DFT results

According to PBEsol ΔSCF on r2SCAN+rVV10 geometries, a P atom (bonded to 3 O) of gaseous triethoxyphosphine (P(OEt)3) (free molecule) has a P 2p3/2 CEBE (vs. vacuum, calibrated to one measured line) of 137.82 eV and a XPS chemical shift of P 2p3/2 vs. P bonded to 3 H in PH₃(g) of 0.78 eV.
According to r²SCAN, Mo at the Ti position in dititanium nitride [P4₂/mnm] (rich limits from the elemental reference phases or the onset of spontaneous vacancy formation, neglecting secondary compound phases) (remark: not checked against measurements) has an E_sol(Mo), Ti-rich, μ_Mo = E_bulk(Mo) of 1.37 eV and an E_sol(Mo), N-rich, μ_Mo = E_bulk(Mo) of -0.83 eV.